Simulation summary

| Crystal | Symmetry | Method | net spin moment [μB per atom] |
|---|---|---|---|
| ZnAl2TiN4 | Pc, monoclinic | r2SCAN | 0.0 |
| RbKSi2 | I4_1/acd, tetragonal | r2SCAN | 0.0 |
| Sr12Al14O33 | P1 | r2SCAN | 0.0 |
| InSb3O6 | P-1 | HSE06 | 0.0 |